Calculated properties

- ZrSi2N4 in Cc: r2SCAN meta-GGA energy of formation -1.36 eV per atom
- NbVO5 in Pc, No. 7: r2SCAN meta-GGA theoretical band gap 1.47 eV
- CoPd2CuGe2 in Pmn21, (011) surface, no spin: r2SCAN meta-GGA surface energy 1.36 J/m²
- FeNi3 in P63/mmc, (10-11) surface: r2SCAN meta-GGA surface energy 2.46 J/m²